Ca6Bi3O2 (I4/mmm, No. 139) | r2SCAN+rVV10 (remark: metallic, and in good metals electrons carry most of the heat) | B/G ratio: 2.29 | longitudinal speed of sound: 3.86 km s⁻¹ | transverse acoustic velocity: 2.03 km s⁻¹ | average sound speed v_avg: 2.27 km s⁻¹ | Debye temperature (Θ_D): 228 K | minimum lattice thermal conductivity: 0.50 W/(m K)
KHoW2O8 (C2/c, No. 15) | r2SCAN meta-GGA | B/G ratio: 2.32 | longitudinal speed of sound: 4.74 km s⁻¹ | transverse acoustic velocity: 2.48 km s⁻¹ | average sound speed v_avg: 2.78 km s⁻¹ | Debye temperature (Θ_D): 351 K | minimum lattice thermal conductivity: 0.98 W/(m K)
Sr4YIn5 (P4/mmm, No. 123) | r2SCAN meta-GGA (remark: metallic, and in good metals electrons carry most of the heat) | B/G ratio: 1.70 | longitudinal speed of sound: 3.45 km s⁻¹ | transverse acoustic velocity: 1.98 km s⁻¹ | average sound speed v_avg: 2.20 km s⁻¹ | Debye temperature (Θ_D): 207 K | minimum lattice thermal conductivity: 0.41 W/(m K)
Tb3Os4Ge13 (Pm-3n) | r2SCAN meta-GGA (remark: metallic, and in good metals electrons carry most of the heat) | B/G ratio: 1.79 | longitudinal speed of sound: 4.77 km s⁻¹ | transverse acoustic velocity: 2.70 km s⁻¹ | average sound speed v_avg: 3.00 km s⁻¹ | Debye temperature (Θ_D): 338 K | minimum lattice thermal conductivity: 0.81 W/(m K)